Calculated properties

[r²SCAN] Nb3Cr2In [P-1]: magnetic moment = 0.01 Bohr magnetons per atom
[HSE] BaSr3Ti2Tc2O12 [P4/mmm]: theoretical bandgap = 2.52 eV
[r²SCAN] Ba2LaTi3H3O6 [P4/mmm]: shear elastic modulus = 72 GPa, Young's modulus (Y) = 183 GPa
[r²SCAN] TiOs₂Ge [Fm3̄m, cubic]: compression modulus = 279 GPa
[r²SCAN] AlBe₄Mn [P6̄m2, hexagonal]: shear elastic modulus = 140 GPa, Young's modulus (Y) = 301 GPa
[r²SCAN] ReW [Fd3̄m, cubic], (331) surface plane: electron work function = 4.62 eV
[r²SCAN] Sn₂ZrO₆ [P3̄1m, trigonal], (101̄1) surface plane: ionization potential = 7.23 eV
[GGA-PBEsol] VTi₃N₅ [Cm, monoclinic]: theoretical density = 5.02 g cm⁻³, energy relative to competing phases = 88 meV/atom, density of states at the Fermi level = 0.34 per eV per atom